Calculated properties

- LiCrMn3O8 [P-1]: DFT-PBEsol calculated band gap 0.00 eV
- trigonal GaAl2Sb3 [P3m1, no. 156]: GW (G₀W₀@PBE) calculated band gap 1.08 eV
- monoclinic ordered W0.5Mo0.5O3 [P2_1/m, no. 11], (001) in-plane biaxial strain of +2.25%: HSE06@PBE calculated band gap 3.09 eV
- orthorhombic BaTiO3, (010) in-plane biaxial strain of +0.75%: GW (G₀W₀@PBE) calculated band gap 3.67 eV; vs expt.: BaTiO3 (P4mm): band gap = 3.3 eV (n-type)
- tetragonal ordered Ga0.8Al0.2P [I-4, no. 82]: HSE06@PBE calculated band gap 2.27 eV
- trigonal Al2CS [P3m1, no. 156]: GW (G₀W₀@LDA) calculated band gap 2.41 eV
- tetragonal LiCl [I4/mmm, no. 139]: LDA (VWN) calculated band gap 5.32 eV; vs expt.: LiCl (NaCl structure, Fm-3m): band gap = 9.5 eV (approximate value)
- Hf3ZrS4Se4 [P3m1]: GW (G₀W₀@PBE) calculated band gap 1.18 eV